Computed values

| compound | space group | system | theory | remark | result | experimental value |
|---|---|---|---|---|---|---|
| WAlO4 | Cmmm | (100) surface, 12.7-Å-thick slab | r2SCAN | - | calculated electronic band gap 0.00 eV | - |
| GaAl2P3 | P31m | (10-10) surface, 11.6-Å-thick slab | r2SCAN+D3(BJ)-ATM | - | surface energy per unit area 0.99 J/m² | - |
| NpB2C | R-3m | boron-site sulfur (S_B), 1 in every 12 substituted | PBEsol | - | cell parameter a 6.580 Å; cell length c 10.53 Å; average distance from the impurity site to its closest neighbour 1.652 Å; relative variation of the volume per atom 2.821 % | - |
| Ta3V | Fm-3m | (110) surface, 6.8 Å film | PBEsol | - | surface energy per unit area 2.57 J/m² | - |
| cubic UNi₄Zn | F4̄3m, cubic | neutral U antisite on the Zn site, 24-atom supercell, referenced to the pure elements | r2SCAN | doubtful: it includes the strain energy of another functional's geometry | energy of formation 0.05 eV | - |
| TiNb2Ge6 | C222 | neutral vacancy on the niobium sublattice (V_Nb), 36-atom cell, μi = μi(pure element) | OFR2 | doubtful: it includes the strain energy of another functional's geometry | energy of formation 3.11 eV | - |
| HgZn4S4Se | Imm2 | - | PBEsol | - | directionally averaged hole effective mass (harmonic mean) 0.290 m₀; G_VRH 27.68 GPa; Hill-averaged Young's modulus 73.57 GPa; Poisson's ratio from the Hill-averaged bulk and shear moduli 0.329; polycrystalline longitudinal elastic wave velocity vl 4.530 km/s | - |
| RuPd5GeSi2 | Amm2 | (110) surface, 3.5 Å film | r2SCAN | - | DOS near EF (about ±0.2 eV) 0.422 states/eV per atom | - |
| Ti4AuZnC2 | P-6m2 | - | HISS | - | DOS near EF (about ±0.2 eV) 0.435 states/eV per atom | - |
| rhenium ditelluride | Pa-3 | (001) surface, 9.8-Å-thick slab | r2SCAN | - | DOS near EF (about ±0.2 eV) 0.443 states/eV per atom | - |
| CoPtGe2 | P2_1/m | neutral vacancy on the germanium sublattice (V_Ge) (6-fold site), supercell of 32 atoms | r2SCAN | - | DOS near EF (about ±0.4 eV) 0.419 states/eV per atom | - |
| spinel germanium nitride | - | - | r2SCAN | - | cell parameter a 8.224 Å | a = 8.213 Å (γ, spinel) |
| Sc2RhZn | P4/mmm | (110) surface, 9.1-Å-thick slab | rMS-RPBEl | - | work function Φ 3.58 eV | - |
| W7Ni6 | R-3m | (10-11) surface, 12.2-Å-thick slab | vdW-DF3-opt1 | - | DOS near EF (about ±0.2 eV) 1.009 states/eV per atom | - |
| CoPt2Ni | R-3m | (10-10) surface, 7.7 Å film | HSE06 | - | DOS near EF (about ±0.2 eV) 0.299 states/eV per atom; spin polarization near the Fermi level -6.98 %; largest on-site spin moment 2.419 μB | - |
| Au5Cu6Zn | Immm | - | EV93 | - | DOS near EF (about ±0.4 eV) 0.295 states/eV per atom | - |